PbTiO₃/SrSnO₃ heterojunction, pseudomorphic on SrSnO₃(001)
functional: a dielectric-dependent hybrid + SOC
hole barrier from the first layer into the second: 1.81 eV
calculated first layer's gap: 2.29 eV
calculated second layer's gap: 4.28 eV

In₀.₅Al₀.₁₈₇₅Ga₀.₃₁₂₅As/In₀.₂₅Al₀.₇₅As₀.₈₁₂₅Sb₀.₁₈₇₅ heterojunction, pseudomorphic on InP(001)
functional: HSE06 + SOC
electron barrier from the first layer into the second: 0.671 eV
hole barrier from the first layer into the second: 0.0505 eV
calculated first layer's gap: 0.931 eV
calculated second layer's gap: 1.65 eV

C2/m Al2O3(100) on Cmcm InVO4(011)
functional: r²SCAN+rVV10
work of separation: 0.478 J/m²
shortest distance across: 2.04 Å
interface dipole: 0.922 eV

scandium phosphide (Sc₃P) [Pnma, #62]
functional: r²SCAN
shear modulus: 51 GPa
Young's modulus: 126 GPa

CdSe (112̄0) (P6₃mc) deposited on GeAsSe (001) (Pnna)
functional: r²SCAN+rVV10
work of separation: 0.221 J/m²
shortest distance across: 3.52 Å
interface dipole: 0.0457 eV

V (110)–polar orthorhombic hafnia-type ZrO₂ (110) interface
functional: r²SCAN+rVV10
spacing: 1.21 Å

BeO₂H₂ (001) (P2₁2₁2₁) with a NaF (100) (Fm3̄m) overlayer
functional: r²SCAN+rVV10 with HSE06 band edges
valence offset (film less substrate): -0.836 eV
conduction offset (film less substrate): 0.397 eV

Ir (111) (Fm3̄m) deposited on Nb₃Au (111) (Pm3̄n)
functional: r²SCAN+rVV10
work of separation: 5.38 J/m²
shortest distance across: 2.54 Å
contact potential: 1.57 eV

MoS2 on WTeS
functional: r²SCAN+rVV10 with HSE06 band edges
remark: this method failed a lab check: barrier for holes
hole barrier from the lower sheet into the upper: 0.205 eV

PbTe (100) (Fm3̄m) deposited on Gd₂Ti₂O₇ (100) (Fd3̄m)
functional: r²SCAN+rVV10
work of separation: 0.442 J/m²
shortest distance across: 2.29 Å
interface dipole: 0.140 eV

Na (100) (Im3̄m) deposited on CdO (100) (Fm3̄m)
functional: r²SCAN+rVV10
shortest distance across: 2.24 Å
interface dipole: -1.03 eV

BN (0001) (P6₃/mmc) with a RbDyO₂ (0001) (R3̄m) overlayer
functional: r²SCAN+rVV10 with HSE06 band edges
remark: 4f levels left out
valence offset (film less substrate): 4.51 eV
conduction offset (film less substrate): 4.03 eV